The (11-20) surface of NaIrS2 (space group P-3m1) (3.6 Å film) was studied in PBEsol, where its work function Φ equals 4.56 eV. Within r²SCAN+rVV10, the (110) facet of monoclinic hafnium titanium molybdenum nitride (HfTi₄MoN₆) (space group C2/m) (slab thickness = 8.6 Å) is found to have a work function Φ of 3.10 eV. Within HSE06, the (001) surface of Ta2RuPt (space group C2/m) (9.7 Å film) is found to have a work function Φ of 4.32 eV. The (101) surface of Y5RuAg4 (space group P4/mmm) (10.3 Å film) was studied in BEEF-vdW, where its work function Φ equals 3.57 eV.